First-principles data

trigonal Fe₄Ge(BO₃)₄(SO₄)₂ (P3̄)
functional: r2SCAN+U+rVV10
net magnetic moment: 0.0 μB/atom